Calculations on cubic Laves phase LaNi2 ((111) plane strained biaxially by +0.5%) with MACE-MPA-0 (machine-learned potential) yield an energy relative to the unstrained structure of 0.363 meV per atom and a mean in-plane stress (negative in compression) of 0.703 GPa. With MEAM (force field), we obtain for CSi3 (space group R3m) ((0001) plane strained biaxially by -2.4%) (remark: doubtful: it relaxed to a cell whose proportions differ from the given one's by over 8%) an energy relative to the unstrained structure of 13.90 meV per atom and a mean in-plane stress (negative in compression) of -6.266 GPa. With r2SCAN, we obtain for Zr5CN4 (space group C2/m) (+2% biaxial strain in the (100) plane) a calculated band gap of 0.00 eV. Calculations on Mg2AsO5 (space group Pnnm) (-3% uniaxial strain along [010], other dimensions held) with PBEsol (remark: doubtful) yield a density of states N(E) averaged over approximately E_F ± 0.4 eV of 0.474 states/eV per atom.